DFT results

When O migration by the interstitial mechanism in GaAs (zinc-blende, charge 0) is calculated with DFT-r2SCAN, the migration barrier (in all three dimensions) is 1.64 eV.
When Ge_i diffusion in zinc-blende BN (charge state 0) is calculated with RPA+ on HSE06's orbitals (remark: this method missed its lab check), the migration barrier (in all three dimensions) is 6.16 eV.
When P migration by the interstitial mechanism in HfSiO4 (zircon-type, charge -1) is calculated with DFT-HSE06 (remark: this method missed its lab check), the migration barrier (along [0 0 1]) is 1.01 eV.
When N_i diffusion in bulk 2H-WS2 (charge state 0, unpaired electrons: 1) is calculated with RPA+ on r2SCAN's orbitals (remark: The program warned of lost_moment; this method missed its lab check), the migration barrier (within the (0 0 1) plane) is 2.88 eV.
When O_i diffusion in diamond-cubic C (charge state 0) is calculated with CCSD(T) embedded in RPA+ (remark: HSE06's own value at that k-point differs by 0.53 eV from that with the cell's usual sampling, so the defect's levels disperse or its state differs), the migration barrier (in all three dimensions) is 3.24 eV.
We ran DFT-r2SCAN on P migration by the interstitial mechanism in AlAs (F-43m) (zinc-blende, charge -1) and found that its migration barrier (in all three dimensions) is 1.02 eV.
When diffusion of Al-site Y via Al vacancies in AlN (charge state -3) is calculated with DFT-r2SCAN (remark: this method missed its lab check), the migration barrier (within the (0 0 1) plane) is 2.86 eV.
When He_i diffusion in orthorhombic Si2N2O (charge state 0) is calculated with DFT-HSE06, the migration barrier (along [0 0 1]) is 0.23 eV.
We ran CCSD(T) embedded in RPA+ on Ni_i diffusion in polar orthorhombic HfO2 (charge state +2, unpaired electrons: 2) (remark: The program warned of embedding_open_shell_cut; this method missed its lab check) and found that its migration barrier (along [0 0 1]) is 2.38 eV.
We ran DFT-HSE06 on Cl_i diffusion in wurtzite BeO (charge state +1) and found that its migration barrier (within the (0 0 1) plane) is 2.11 eV.
When Te_i diffusion in rhombohedral Hf2Te3 (R-3, #148) (path: the easiest) is calculated with r2SCAN+rVV10 on a learned potential's paths, the migration barrier is 0.58 eV.
We ran RPA+ on HSE06's orbitals on Si migration by the interstitial mechanism in La2O3 (hexagonal, charge 0) (remark: r2SCAN's value in the smaller cell, where this and the later corrections are taken, differs from the larger cell's by 0.21 eV; this method missed its lab check) and found that its migration barrier (within the (0 0 1) plane) is 1.03 eV.